Computed values

With PET-OMat-S (machine-learned potential), we obtain for Fe6PtPd [Fm-3m] an average volume per atom of 13.0 Å3/atom.

Calculations on CsRbNa2SeS [Pmm2] with GGA-PBEsol (remark: doubtful: it relaxed to a cell whose proportions differ from the given one's by over 8%) yield a ΔE vs. Imm2 order of 1.617 meV per atom.

With r²SCAN, we obtain for V2FeNi5 [Cmmm] (using the V2FePt5 cell parameters) (remark: doubtful) a magnetic moment of 0.14 μB/atom.

With vdW-DF2, we obtain for MnGe2O5 [P-1] (remark: not the ground state) a largest local magnetic moment (spin contribution) of 4.582 μ_B.

Calculations on YPd [Cmcm] with mBEEF yield an average DOS within approximately ±0.2 eV of the Fermi level of 0.668 states/eV per atom and an average vF of 4.741 10⁵ m/s.

With GGA-PBEsol, we obtain for LaAu4Cd3 [P4/mmm] (on the lattice of LaAu4Al3) an average DOS within approximately ±0.2 eV of the Fermi level of 0.466 states/eV per atom.

With r²SCAN+D3(BJ), we obtain for C18H4F4N4Se4 [P-1] (using the C18H4F4N4S4 cell parameters) (remark: doubtful) a me* of 1.64 mₑ.

Calculations on RuNi4 [Immm] with GGA-PBEsol yield a calculated E_gap of 0.00 eV.

With mBJ, we obtain for In6MoO12 [R-3] (remark: doubtful) a me* of 4.06 mₑ.

With MEAM (force field), we obtain for Fe5Co4Ni [P4/m] (shear strain of +3% between the [100] and [001] directions) a strain energy of 5.000 meV per atom and a shear stress of 4.591 GPa.

With r²SCAN, we obtain for V2NiRh [Cmcm] a maximum first-shell bond length around vanadium of 2.681 Å.

Calculations on Ni4Ag3 [I4/mmm] with HSE06 yield an average DOS within approximately ±0.2 eV of the Fermi level of 0.287 states/eV per atom, a spin polarisation of the electronic states near the Fermi level of -15.10 % and a largest local magnetic moment (spin contribution) of 0.827 μ_B.

Calculations on SrPbSn2O6 [P42/mcm] with GW (G0W0 from HSE06) yield a calculated E_gap of 3.90 eV.

With PET-OMat-S (machine-learned potential), we obtain for Ti4SiC2N3 [R3m] an average volume per atom of 9.6 Å3/atom.

With MACE-MPA-0 (machine-learned potential), we obtain for CrPd9Au2 [P4/mmm] an average volume per atom of 15.7 Å3/atom.

With RS-DDH, we obtain for Ga4BP5 [R3m] (pressure: 3 GPa) a calculated smallest direct gap of 1.369 eV.